Calculated properties

## alpha-alumina in #167, Os atom occupying an Al lattice site, charge 0, spin 1/2, about C3 symmetry, nucleus: Al with 6 O at 1.85 to 1.97 Å, 2.81 Å from the atom with the most spin, mean of 3 alike
HSE06 hybrid DFT results
aluminum-27 nuclear quadrupole coupling eQV_zz/h: -1.79 MHz
asymmetry parameter of the electric-field-gradient (EFG) tensor: 0.42
site spin magnetisation (Voronoi-cell integration): 0.001 electrons

## H in-diffusion at Si-terminated Mo3Si(110), the most weakly bound atom of an adsorbed layer of 10.3 H atoms/nm² (7 per cell), with the others left on the surface, from its most stable site up to 2.15 Å deep to that 2.15 to 4.3 Å deep, no tunneling
BEEF-vdW + harmonic transition-state theory on rescaled rev-vdW-DF2 geometries and vibrations results
remark: not checked against measurements
log₁₀[k(200 °C)/s⁻¹]: 4.9
log₁₀[k(300 °C)/s⁻¹]: 6.4
log₁₀[k(400 °C)/s⁻¹]: 7.4

## Si vacancy near the Ge/Si(001) interface with the Ge pseudomorphic, 2.1 Å into the Si from interface 1, at a site bonded to 4 Si, Fermi level at the VBM of Ge, against Si
r2SCAN meta-GGA results
remark: one site in one model; a nearby site is lower; not checked against measurements
formation energy, charge state -2: 2.88 eV

## H-decorated V_N near the interface of h-BN on 1L MoS2, 1.8 Å into the h-BN from interface 1
HSE06+D3(BJ) results
remark: one site in one model; includes a wider rearrangement of the stack; not checked against measurements
energy to remove the bound H as a free atom, with EF at the VBM of monolayer MoS2: 2.93 eV

## hexagonal germanium dioxide, N–H complex (N_O–H_i), charge +1, spin 1/2, about C1 symmetry, nucleus: O with 2 Ge at 1.73 to 1.75 Å, 2.77 Å from the atom with the most spin
PBEsol on HSE06 geometries results
¹⁷O hyperfine coupling (Axx + Ayy + Azz)/3: -2.90 MHz
¹⁷O anisotropic hfi parameter (A∥ − a)/2: -8.84 MHz
¹⁷O quadrupole coupling constant: -6.94 MHz
site spin magnetisation (Voronoi-cell integration): 0.052 electrons

## monoclinic hafnium oxide in #14, N–S complex (N_O–S_O), charge 0, spin 1/2, on the O site with 4 Hf at a mean 2.20 Å and the O site with 3 Hf at a mean 2.08 Å, about C1 symmetry, nucleus: Hf with 6 O at 2.04 to 2.25 Å and 1 N at 2.33 Å, 2.33 Å from the atom with the most spin
DD-PBE0 on HSE06 geometries results
remark: this charge is never the stable one; the isotropic part lacks core polarization
isotropic hyperfine coupling constant of ¹⁷⁷Hf: 52.1 MHz
¹⁷⁷Hf anisotropic hyperfine parameter b (A∥ = a + 2b): 8.02 MHz

## NaCl-type ZnO with 16.7% Li and 16.7% Sc substitution on the cation sublattice, stress-free, one quasi-random Zn32Li8Sc8O48 cell
r²SCAN+rVV10 results
remark: this method missed its lab check
energy relative to the wurtzite-type (B4) structure: -56.3 meV per formula unit

## TaN in P-6m2, free-standing 2.94 nm thick (11-20) film, 20 atomic layers, 300 K, current along [0001], by projection on atomic spheres
r2SCAN meta-GGA results
remark: magnetic here, unlike the bulk, perhaps spuriously
layer-resolved ballistic conductance fraction (layer 1 from the top, mixed Ta–N plane): 25.4 %
layer-resolved ballistic conductance fraction (layer 2 from the top, mixed Ta–N plane): 11.9 %
layer-resolved ballistic conductance fraction (layer 3 from the top, mixed Ta–N plane): 4.8 %
layer-resolved ballistic conductance fraction (layer 4 from the top, mixed Ta–N plane): 2.2 %
layer-resolved ballistic conductance fraction (layer 5 from the top, mixed Ta–N plane): 1.9 %
layer-resolved ballistic conductance fraction (layer 6 from the top, mixed Ta–N plane): 1.0 %

## gaseous c-C4H3F5, name: 1,1,2,2,3-pentafluorocyclobutane
CCSD(T)//ωB97X-D3(BJ) results
vertical ionization energy: 12.08 eV
IP_ad: 10.68 eV

## single cobalt adatom on Cu(111) whose surface layer is a quarter Au
GGA-PBEsol results
remark: not checked against measurements; the added element's arrangement is assumed
lowest hopping diffusion barrier: 0.318 eV

## gaseous MoO2Cl2(thf), name: dichlorodioxo(tetrahydrofuran)molybdenum
ωB97M-V//ωB97X-D3(BJ) results
ΔE for relaxation of the cation from the neutral geometry to a weakly bound fragment complex: -1.25 eV
E_anion(relaxed, weakly bound fragments) − E_anion(neutral geometry): -1.11 eV

## clean GaAs(110) surface, C atom (bonded to 3 H and N; one of 6 alike) of intact adsorbed SiH(NMe2)3, coverage 0.74 per nm²
r²SCAN+rVV10 results
minimum C–H bond length: 1.09 Å
length of the longest carbon–hydrogen bond: 1.10 Å
bond length d(C-N): 1.46 Å
perpendicular height above the outermost heavy atom of the adsorbate-free substrate: 4.0 Å

## aluminum nitride, Ca–Ca complex (Ca_Al–Ca_Al), charge +1, spin 3/2, about C1 symmetry, nucleus: Al with 4 N at 1.85 to 1.90 Å, 3.54 Å from the atom with the most spin
DD-PBE0 on HSE06 geometries results
remark: the ground state is unsure; the isotropic part lacks core polarization
²⁷Al Fermi contact coupling A_iso: -9.84 MHz
axial part b of the aluminum-27 hyperfine interaction (A∥ = A_iso + 2b): 0.27 MHz

## Si dangling bond (backed by three O) with added NH2 near the interface of SiO2 on Si0.75Ge0.25(110) strained to Si, 4.3 Å into the amorphous SiO2 from interface 2
HISS results
remark: one site in one model; the site was built around H, so may be tight; a lower structure may be missing; not checked against measurements
binding energy (positive if bound) relative to a free NH2 radical, charge 0 before and after: 5.09 eV
binding energy relative to the gas-phase NH2 radical (positive when bound), Fermi energy at the VBM of Si0.75Ge0.25: 4.30 eV
binding energy (positive if bound) relative to a free NH2 radical, Fermi level at mid-gap of Si0.75Ge0.25: 4.88 eV
binding energy (positive if bound) relative to a free NH2 radical, Fermi level at the CBM of Si0.75Ge0.25: 5.09 eV

## Al substituting for Hf at the 180° domain wall on (010) in ferroelectric orthorhombic (Pca2_1) HfO2, with the tetragonal pattern kept and the polar layers in register, at -2% biaxial strain across the polar axis, charge -1, defect at (0, 0, 0) of the non-polar parent's cell, one defect per 52 Å² of wall, wall moving with oxygen staying in its cation tetrahedron
PBEsol on r²SCAN+rVV10 geometries results
remark: not checked against measurements; the wall slides freely from some places; a well on the path isn't counted; uncorrected for its images' field, which can attract the wall
overall energy barrier for the domain wall to pass the defect, easier direction: 0.369 eV
highest overall energy barrier for domain-wall motion past the defect in the harder direction: 0.370 eV

## the reaction Ni(iPr-amd)* → Ni(CH3CH(CH2)NC(CH3)NCH(CH3)CH3)* + H* on Ni/Si-terminated NiSi(010) (axes b < a < c), iPr-amd: N,N'-diisopropylacetamidinate
optB88-vdW//rev-vdW-DF2 results
remark: the same calculation in rev-vdW-DF2 missed its lab check; the barrier may be too low, as DFT didn't follow the whole path
activation energy (Ea) relative to the adsorbed reactant state: 1.29 eV

## Pca2₁ ZrO2 with 3.12% Be on cation sites, compensated by vacancies on 1.56% of O sites, (001) film at +2% biaxial strain, one quasi-random Zr31BeO63 cell, uniform polarization reversal with the polar and spacer layers swapping roles
GGA-PBEsol results
remark: the same calculation in r2SCAN+rVV10 missed its lab check; real films switch at far lower fields
Ec,int from the path's maximum slope, forward direction: 42.2 MV/cm
intrinsic Ec from the steepest slope of the path (backward): 23.2 MV/cm

## gaseous HfCl2(NH2)2, name: diamidodichlorohafnium
binary-encounter-Bethe (BEB) theory on G0W0 levels//ωB97X-D3(BJ) results
remark: not checked against measurements
Maxwellian electron-impact ionization rate coefficient at Te = 2 eV: 3.9e-16 m³/s
Maxwellian electron-impact ionization rate coefficient at Te = 3 eV: 3.5e-15 m³/s
Maxwellian electron-impact ionization rate coefficient at Te = 5 eV: 2.4e-14 m³/s
Maxwellian electron-impact ionization rate coefficient at Te = 10 eV: 1.2e-13 m³/s

## amorphous form of In2O3, In atom (bonded to 6 O; 3.59 Å from the defect) at an O vacancy holding one H (charge -1; as H on metal; the missing O was bonded to 4 In; nearest metals In at 1.9 Å, In at 2.2 Å, In at 2.4 Å, In at 2.4 Å and In at 3.4 Å)
r2SCAN meta-GGA results
remark: not checked against measurements; a learned potential made the glass; it may ionize in a larger cell; metals trap two of the electrons, and in HSE06 such forms are almost never as stable as charge +1; includes a lasting rearrangement of the glass; without the cell's charged background, about 0.2 eV higher per unit of positive charge; with the core hole its sign may differ
initial-state ΔBE(In 1s) vs. the In mean in the defect-free film: 0.01 eV
initial-state In 1s core-level shift (CLS) from the same atom's binding energy in the pristine structure: 0.20 eV

## unsupported (110) slab of rutile TiO2 (space group P42/mnm) containing 6 cation layers, 2×1 cell, bare, doped with 1 Ta for Ti and 1 N for O per 38 Å² cell, dopants in the second cation layer
r²SCAN+rVV10 results
remark: not checked against measurements
average bond-vector change from doping in cation layer 1, counting from the doped side: 0.02 Å
average bond-vector change from doping in cation layer 2, counting from the doped side: 0.07 Å
average bond-vector change from doping in cation layer 3, counting from the doped side: 0.03 Å
average bond-vector change from doping in cation layer 4, counting from the doped side: 0.01 Å
average bond-vector change from doping in cation layer 5, counting from the doped side: 0.01 Å
average bond-vector change from doping in cation layer 6, counting from the doped side: 0.00 Å

## wurtzite GaN in P63mc, O on N's site next to interstitial F, charge 0, Cs symmetry, local vibrational mode: the 5th highest of 5, shared by the defect's O and F, in a phonon gap
r2SCAN meta-GGA results
remark: its lab check passed, but had no case like this
harmonic wavenumber shift Δν on substituting ¹⁸O for ¹⁶O at the defect's oxygen site: -7.5 cm-1

## a C dangling bond (backed by three Si) with As in place of the C near the interface of SiO2 on the polar faces of 4H-SiC, 1.0 Å into the 4H-SiC from interface 2, the C face, (000-1), of 4H-SiC against SiO2
HISS results
remark: one site in one model; shallow levels aren't counted
stable charge state q at EF = EV (4H-SiC): 1 e
lowest-formation-energy charge state at the 4H-SiC conduction band minimum: 0.00 e

## amorphous oxide of In and Zn in the atomic ratio 1:1, O atom (bonded to 2 In and 1 Zn; 3.52 Å from the defect) at an O vacancy holding one H (charge +1; as H on metal; the missing O was bonded to 3 In; nearest metals In at 1.9 Å, In at 2.3 Å, In at 2.6 Å, Zn at 3.3 Å and Zn at 3.3 Å)
r2SCAN meta-GGA results
remark: not checked against measurements; a learned potential made the glass; includes a lasting rearrangement of the glass; without the cell's charged background, about 0.2 eV higher per unit of positive charge; with the core hole its sign may differ
initial-state ΔBE(O 1s) vs. the O mean in the defect-free film: -0.38 eV
initial-state O 1s core-level shift (CLS) from the same atom's binding energy in the pristine structure: -0.18 eV

## gaseous Ir(SiH3)2Cl3
r²SCAN-D4//ωB97X-D3(BJ) results
remark: a species has a lower, rearranged form; strong spin-orbit coupling is left out
ΔE(singlet → triplet): 7.1 kJ/mol